Computed values

crystal, symmetry, system, functional, shortest bond length of Ta at the dislocation core [Å], "Löwdin Q(Ta), core site [e]", distance from the dislocation core center to the most stable site [Å], excess Voronoi volume of its most stable site in the clean dislocation core [%]
W, "Im-3m, no. 229", "substitutional Ta on the W site at the 1/2⟨111⟩ screw dislocation, b = 1/2⟨111⟩, ξ ∥ ⟨111⟩, defect repeated periodically every 8.2 Å along the line", DFT (PBEsol), 2.74, 0.07, 17.2, 0.1